First-principles data

amorphous indium-gallium oxide (3:1 In:Ga), O atom (neighbours Ga at 1.84 Å (which has 4 O), In at 2.08 Å (5 O), In at 2.13 Å (5 O); 2.16 Å from the defect) at an O vacancy (charge +2; the missing O was bonded to 4 In; nearest metals In at 2.3 Å, In at 2.3 Å, In at 2.5 Å, In at 3.0 Å and In at 3.2 Å) by HSE06 on r2SCAN geometries (remark: such values missed their lab check; a learned potential made the glass; includes a lasting rearrangement of the glass) → NQCC C_Q for ¹⁷O 6.25 MHz, EFG asymmetry parameter η 0.18